DFT results

gaseous In(NHMe)3, name: tris(methylamido)indium by ωB97X-D3(BJ) => net atomic charge of indium in the Hirshfeld scheme 0.67 e, Hirshfeld charge on each methylamido ligand -0.22 e
gaseous In(NEtMe)3⁻, doublet, anion of: tris(ethylmethylamido)indium by ωB97X-D3(BJ) => net atomic charge of indium in the Hirshfeld scheme 0.33 e, least positive Hirshfeld charge on one ethylmethylamido ligand -0.46 e, most positive Hirshfeld charge on one ethylmethylamido ligand -0.44 e, Hirshfeld ρ_s(In) 0.62, lowest Hirshfeld spin population on one ethylmethylamido ligand 0.10, highest Hirshfeld spin population on one ethylmethylamido ligand 0.15
gaseous InH2Et⁻, doublet, anion of: ethyldihydridoindium by ωB97X-D3(BJ) => net atomic charge of indium in the Hirshfeld scheme -0.14 e, stockholder (Hirshfeld) charge on each H atom attached solely to the central In -0.23 e, Hirshfeld partial charge on the ethyl (Et) ligand -0.40 e, Hirshfeld ρ_s(In) 0.80, Hirshfeld spin population per terminal H on the central In 0.05, Hirshfeld spin population of the C2H5 ligand 0.10
gaseous InO(OH)⁺, doublet, cation of: hydroxooxoindium by ωB97X-D3(BJ) => net atomic charge of indium in the Hirshfeld scheme 1.21 e, Hirshfeld partial charge on the terminal oxygen bound to the central indium -0.13 e, Hirshfeld charge of the hydroxo ligand -0.09 e, Hirshfeld ρ_s(In) 0.03, unpaired spin population on the terminal O of the central In from Hirshfeld analysis 0.98, Hirshfeld spin population on the hydroxo ligand -0.01
gaseous InH2(PH3)⁻, singlet, anion of: dihydrido(phosphine)indium by ωB97X-D3(BJ) => net atomic charge of indium in the Hirshfeld scheme -0.40 e, min. Hirshfeld charge, single terminal H on central In -0.28 e, max. Hirshfeld charge per terminal H on central In -0.26 e, phosphine ligand charge (Hirshfeld) -0.07 e
gaseous In(OMe)3, name: trimethoxoindium by ωB97X-D3(BJ) => net atomic charge of indium in the Hirshfeld scheme 0.81 e, stockholder (Hirshfeld) charge per MeO ligand -0.27 e
gaseous InMe2(StBu)⁻, doublet, anion of: (tert-butanethiolato)dimethylindium by ωB97X-D3(BJ) => net atomic charge of indium in the Hirshfeld scheme 0.14 e, Hirshfeld charge q(CH3) of each methyl ligand -0.33 e, Hirshfeld charge on the tert-butanethiolato ligand -0.47 e, Hirshfeld ρ_s(In) 0.69, lowest Hirshfeld ligand spin population ρ_s(CH3) 0.10, maximum Hirshfeld spin population on a single CH3 ligand 0.11
gaseous InEt2⁺, singlet, cation of: diethylindium by ωB97X-D3(BJ) => net atomic charge of indium in the Hirshfeld scheme 0.89 e, net Hirshfeld charge on each C2H5 ligand 0.05 e